Computed values

Crystal, Space group, expt., Theory, Energy of formation [eV per atom]
Bi2O2ICl, P4/nmm, -, r²SCAN+rVV10, -1.30
tetragonal Ag2 Au1 Ge5 P6, #121, -, r²SCAN+rVV10, -0.06
RuAl6Ge2, P-62m, -, r²SCAN, -0.18
TaReMnB2, P4/mbm, -, r²SCAN, -0.53
orthorhombic F1 In2 O8 V1 Zn3, #36, -, HSE06, -1.83
orthorhombic Cd1 Ga1 S1 Sb1, #31, -, r²SCAN, -0.50
hexagonal Al4 C3 O3 Sc2, #187, -, r²SCAN+rVV10, -1.79
tetragonal lutetium tungstate, #113, -, r²SCANh, -2.80
Ba2Ti3O8, C2/m, -, r²SCAN, -3.32
monoclinic La1 O1 Sb1, #11, -, r²SCAN, -2.47
trigonal H2 Mg3 O4 S2 W1, #156, -, r²SCAN+rVV10, -2.00
BaCa2SbN, P63/mmc, -, r²SCAN, -1.17
trigonal Ag2 Li2 Sc1 Te4, #164, -, optB86b-vdW, -0.69
hexagonal As2 P4 Si4 W1, #187, -, rev-vdW-DF2, -0.15
tetragonal Co1 S2 Zn1, #115, -, r²SCAN+rVV10, -0.72
Ti3Ta2N4, P-3m1, -, r²SCAN, -1.61
antifluorite diiridium phosphide, -, -, PBEsol, -0.44
tetragonal Ba1 Cu1 F1 Te1, #129, -, r²SCAN+rVV10, -2.16
orthorhombic Hg1 K1 Sb1 Te3, #31, -, r²SCAN, -0.47
trigonal Al4 O9 Rh2, #165, -, HSE06, -2.36
Cs3CuSiPoTe3, P212121, -, HSE06, -0.74
AuCd2Zn, Fm-3m, -, r²SCAN, -0.04
LiCuBe6Al, R3m, -, r²SCAN, -0.07
tetragonal C1 Mo1 N4 Ti4, #139, -, PBEsol, -1.50
monoclinic Cd2 In4 Mn1 Sn2, #12, -, r²SCAN, 0.06
tetragonal copper dialuminide, #123, CuAl2 (I4/mcm): formation enthalpy = -9.75 kcal/mol (298 K), r²SCAN+rVV10, -0.10
Fe2Pt2O7, P-1, -, r²SCAN+U, -1.15
tetragonal Hf1 O6 Ti2, #136, -, HSE06, -3.30
TiSiC2, P3m1, -, r²SCAN, -0.44
trigonal Ga2 N2 O1 Zn1, #156, -, r²SCAN, -0.97
BaFeSi4O10, P4/ncc, -, r²SCAN+U, -3.00
trigonal B3 Be1 Re2, #156, -, r²SCAN, -0.26